Calculations on interstitial B in arsenic(III) selenide in C2/m with r2SCAN+rVV10 yield a Bader charge of the B atom (defect charge +3) of 0.72 e, a Bader charge of the B atom (defect charge +1) of 0.63 e and a Bader charge of the B atom (defect charge -3) of 0.59 e. With r²SCAN, we obtain for interstitial B in bromellite (beryllia) (remark: the guest may have taken a host atom's site) a Bader charge of the B atom (defect charge +3) of 2.42 e. Calculations on B on O's site in cubic SrTiO3 in Pm-3m with r²SCAN yield a Bader charge of the B atom (defect charge +5) of 2.37 e. With r²SCAN, we obtain for a B dopant on an O site in dysprosium(III) oxide in Ia-3 a Bader charge of the B atom (defect charge +5) of 2.41 e, a Bader charge of the B atom (defect charge +4) of 2.41 e, a Bader charge of the B atom (defect charge +3) of 1.02 e, a Bader charge of the B atom (defect charge +2) of 0.99 e, a Bader charge of the B atom (defect charge 0) of -0.69 e and a Bader charge of the B atom (defect charge -1) of -1.16 e. Calculations on B on Si's site in α-Si3N4 in P31c (on the 6c site with 4 N neighbours at a mean 1.73 Å) with r²SCAN (remark: this charge state isn't settled) yield a Bader charge of the B atom (defect charge +1) of 2.28 e. With r²SCAN, we obtain for a B dopant on a Ce site in cubic cerium(IV) oxide a Bader charge of the B atom (defect charge +3) of 2.42 e and a Bader charge of the B atom (defect charge -1) of 2.40 e. Calculations on a B dopant on an O site in tetragonal rutile stannic oxide with r²SCAN yield a Bader charge of the B atom (defect charge +5) of 2.42 e and a Bader charge of the B atom (defect charge +3) of 2.41 e. Calculations on a B dopant on a Se site in zinc(II) selenide with r²SCAN (remark: this charge state isn't settled) yield a Bader charge of the B atom (defect charge -1) of -0.64 e. Calculations on a B dopant on an O site in normal spinel magnesium aluminum oxide with r²SCAN (remark: this charge state isn't settled) yield a Bader charge of the B atom (defect charge -3) of -3.50 e. Calculations on a B dopant on a Te site in rhombohedral antimony tritelluride in R-3m (substitutional on Wyckoff letter c (multiplicity 6), antimony coordination number 3, mean neighbour distance 3.00 Å) with r2SCAN+rVV10 (remark: this charge state isn't settled) yield a Bader charge of the B atom (defect charge +1) of -0.11 e, a Bader charge of the B atom (defect charge -2) of -0.59 e and a Bader charge of the B atom (defect charge -3) of -0.68 e. With r²SCAN, we obtain for a substitutional B impurity in cubic diamond (carbon) a Bader charge of the B atom (defect charge 0) of 1.99 e and a Bader charge of the B atom (defect charge -1) of 2.00 e. With r²SCAN, we obtain for interstitial B in aluminum nitride a Bader charge of the B atom (defect charge -3) of -2.18 e. With r²SCAN, we obtain for interstitial B in silicon (remark: the guest may have taken a host atom's site; may be far off, from a poor partition) a Bader charge of the B atom (defect charge +1) of -1.44 e. With r²SCAN, we obtain for a B dopant on a S site in zinc-blende cadmium(II) sulfide a Bader charge of the B atom (defect charge +3) of 1.74 e, a Bader charge of the B atom (defect charge +1) of 1.04 e and a Bader charge of the B atom (defect charge -1) of -0.57 e. With r2SCAN+rVV10, we obtain for a B dopant on a W site in 2H-tungsten disulphide a Bader charge of the B atom (defect charge 0) of 1.58 e and a Bader charge of the B atom (defect charge -2) of 1.59 e. With r²SCAN, we obtain for B on Zn's site in wurtzite ZnO in P63mc a Bader charge of the B atom (defect charge +1) of 2.41 e. With r2SCAN+rVV10, we obtain for a B dopant on a Sb site in gallium antimonide a Bader charge of the B atom (defect charge -2) of -0.65 e. Calculations on B on As's site in zinc-blende AlAs in F-43m with r²SCAN yield a Bader charge of the B atom (defect charge 0) of -2.48 e and a Bader charge of the B atom (defect charge -2) of -3.02 e. Calculations on a neutral B atom on C's site in hydrogen-covered 4H-SiC(11-20) (A = 1.07 nm² per surface cell) with r2SCAN+rVV10 yield a Bader charge of the B atom (in the top atomic layer) of -1.11 e, a Bader charge of the B atom (in the second atomic layer) of -2.50 e, a Bader charge of the B atom (in the third atomic layer) of -2.57 e, a Bader charge of the B atom (in the fourth atomic layer) of -2.58 e, a Bader charge of the B atom (in the fifth atomic layer) of -2.59 e and a Bader charge of the B atom (in the top atomic layer, without that site's H) of -1.95 e. Calculations on a B dopant on an In site in indium(III) phosphide with r2SCAN+rVV10 yield a Bader charge of the B atom (defect charge 0) of 0.52 e. With r²SCAN, we obtain for a B dopant on an O site in rutile germanium oxide in P42/mnm a Bader charge of the B atom (defect charge +5) of 2.43 e, a Bader charge of the B atom (defect charge +4) of 2.42 e, a Bader charge of the B atom (defect charge +3) of 2.01 e, a Bader charge of the B atom (defect charge +2) of 1.93 e, a Bader charge of the B atom (defect charge +1) of 1.85 e and a Bader charge of the B atom (defect charge -1) of -0.38 e. With r²SCAN, we obtain for a B dopant on an In site in indium gallium zinc oxide in R3m a Bader charge of the B atom (defect charge +2) of 2.42 e and a Bader charge of the B atom (defect charge 0) of 2.41 e. With r2SCAN+rVV10, we obtain for interstitial B in In3AlAs4 in P-43m (ordered phase of the alloy) a Bader charge of the B atom (defect charge +3) of 0.15 e and a Bader charge of the B atom (defect charge +1) of -0.55 e. Calculations on B on P's site in zinc-blende GaP in F-43m with r²SCAN (remark: this charge state isn't settled) yield a Bader charge of the B atom (defect charge 0) of -0.69 e. Calculations on B on Te's site in ZnTe in F-43m with r2SCAN+rVV10 yield a Bader charge of the B atom (defect charge -2) of -0.62 e and a Bader charge of the B atom (defect charge -3) of -0.62 e. With r²SCAN, we obtain for a B dopant on a Ga site in gallium(III) arsenide a Bader charge of the B atom (defect charge 0) of 0.24 e. With r²SCAN, we obtain for interstitial B in alpha-quartz SiO2 in P3221 a Bader charge of the B atom (defect charge +3) of 2.44 e, a Bader charge of the B atom (defect charge +1) of 0.96 e, a Bader charge of the B atom (defect charge -1) of -0.35 e and a Bader charge of the B atom (defect charge -2) of -0.99 e. Calculations on a B dopant on an O site in hexagonal lanthanum(III) oxide (at the 1a Wyckoff position with 6 La + 6 O neighbours, average distance 2.94 Å) with r²SCAN yield a Bader charge of the B atom (defect charge +5) of 2.39 e, a Bader charge of the B atom (defect charge +1) of -0.20 e, a Bader charge of the B atom (defect charge 0) of -1.12 e, a Bader charge of the B atom (defect charge -1) of -1.47 e, a Bader charge of the B atom (defect charge -2) of -1.77 e and a Bader charge of the B atom (defect charge -3) of -2.05 e. Calculations on B on O's site in bixbyite In2O3 in Ia-3 with r²SCAN yield a Bader charge of the B atom (defect charge +5) of 2.41 e, a Bader charge of the B atom (defect charge +4) of 2.41 e and a Bader charge of the B atom (defect charge +3) of 2.41 e. Calculations on interstitial B in GeAsSe in Pnna with r2SCAN+rVV10 (remark: the guest may have taken a host atom's site) yield a Bader charge of the B atom (defect charge +1) of 0.41 e. With r²SCAN, we obtain for interstitial B in B-tantalum(V) oxide (remark: this charge state isn't settled) a Bader charge of the B atom (defect charge -1) of 1.27 e. With r²SCAN, we obtain for interstitial B in GaAl7N8 in Cm (ordered phase of the alloy) a Bader charge of the B atom (defect charge +3) of 2.18 e, a Bader charge of the B atom (defect charge +2) of 1.47 e, a Bader charge of the B atom (defect charge +1) of 0.65 e, a Bader charge of the B atom (defect charge 0) of 0.18 e and a Bader charge of the B atom (defect charge -1) of -0.17 e.